[r2SCAN] amorphous Ga-Zn-O with Ga:Zn = 1:1, O atom (neighbours Ga at 1.90 Å (which has 4 O), Ga at 1.93 Å (4 O), Zn at 1.99 Å (3 O), Zn at 2.20 Å (4 O); 2.45 Å from the defect) at an O vacancy holding two H (charge +1; as two H on metals; the missing O was bonded to 2 Ga and 1 Zn; nearest metals Ga at 2.0 Å, Zn at 2.0 Å, Ga at 2.4 Å, Zn at 3.1 Å and Ga at 3.2 Å) (remark: a learned potential made the glass; the structure isn't a minimum in HSE06; this form is never the stable one in HSE06): Ns↑ − Ns↓ in the atom's PAW sphere = 0.005 electrons, atomic p spin population (PAW sphere) = 0.046 electrons
[r2SCAN] a-In–Ga–Zn–O with cation ratio In:Ga:Zn = 2:1:2, O atom (bonded to 2 In and 2 Zn; 3.42 Å from the defect) at interstitial H (charge -1; as a hydroxyl; nearest metals Zn at 2.6 Å, In at 2.7 Å, In at 2.7 Å, Zn at 2.9 Å and In at 2.9 Å) (remark: not checked against measurements; a learned potential made the glass; it may ionize in a larger cell; metals trap two of the electrons, and in HSE06 such forms are almost never as stable as charge +1; without the cell's charged background, about 0.2 eV higher per unit of positive charge; with the core hole its sign may differ): initial-state chemical shift of the O 1s binding energy from its mean in the defect-free film = 0.12 eV, ΔEB(O 1s, initial state) with respect to the same site in the defect-free cell = -0.01 eV
[ωB97M-V/C-PCM//B3LYP-D4] aqueous reaction of [B(OH)2F-F]⁻ with OH⁻ that breaks the B–F bond, dissociative reaction path, 1 M etchant, 3 added explicit waters (remark: this method missed its lab check; continuum solvation is poor at so high a charge): Gibbs energy change ΔG for forming the prereaction complex from the separated reactants at 25 °C = 28.1 kJ mol⁻¹, Gibbs energy of the first transition state relative to the separated reactants (B-F breaks, 25 °C) = 68.1 kJ/mol, Gibbs energy of the reaction intermediate referenced to the infinitely separated reactants (after bond scission, with no group in its place, 25 °C) = 33.9 kJ mol⁻¹, free energy of the B–O bond-forming/H-transfer transition state TS2 at 25 °C relative to the reactants at infinite separation = 72.8 kJ mol⁻¹, relative Gibbs energy of the post-reaction complex (25 °C, separated reactants as zero) = -3.9 kJ mol⁻¹
[r2SCAN+rVV10] coherent rutile TiO2/ZrO2 multilayer with periodic (110) stacking, 1/1 periodicity in cation planes, stress-free cell of Pc symmetry (remark: not checked against measurements): effective coordination number (ECN) of zirconium = 6, largest zirconium shift from the ideal position = 0.03 Å, largest oxygen shift from the ideal position = 0.09 Å
[RPBE on rescaled r2SCAN geometries] Ir (Fm-3m), free-standing 1.77 nm thick (110) film, 13 atomic layers, 300 K, current along [001] (remark: not checked against measurements): width-normalised ballistic conductance for a chemical potential shift of -0.2 eV = 28.2 G₀/nm, width-normalised ballistic conductance for a chemical potential shift of -0.1 eV = 27.1 G₀/nm, width-normalised ballistic conductance for a chemical potential shift of +0.1 eV = 28.8 G₀/nm, width-normalised ballistic conductance for a chemical potential shift of +0.2 eV = 30.2 G₀/nm
[HSE06] diamond-cubic Ge (Fd-3m), Cr on Ge's site: shortest Cr–Ge bond length, q = 0 = 2.47 Å, off-center displacement of Cr (charge state 0) = 0.15 Å, shortest Cr–Ge bond length, q = -1 = 2.44 Å, off-center displacement of Cr (charge state -1) = 0.04 Å
[r2SCAN-D4/SMD//B3LYP-D4] reaction of H2SO4 with WO2(OH)–OWO2OH (model compound for WO3) that cleaves the W–O linkage in aqueous solution, 3 additional explicit water molecules, 1 M preassociated etchant, incoming ligand binds to the metal first (remark: this method missed its lab check; includes the metal's uptake of water; the metal may hold too few waters; forms with a further bridge, which can be much lower, were left out): relative Gibbs energy of the post-reaction complex (25 °C, separated reactants as zero) = -0.7 kJ mol⁻¹
[r2SCAN] 4H-carborundum (No. 186), vacancy–P complex (V_C–P_Si), 4H host, complex of charge +1 spanning the C site (4 Si atoms 1.88–1.90 Å away) and the Si site (4 C atoms 1.89–1.90 Å away) (remark: such values missed their lab check; the frozen core may make Si's shifts 10 to 20% too large): ΔEB(Si 2p) relative to the perfect crystal (initial state, mean of 3 atoms 2.4 Å from the defect centre) = 0.91 eV, ΔEB(Si 2p) relative to the perfect crystal (initial state, mean of 3 atoms 3.2 Å from the defect centre) = 0.40 eV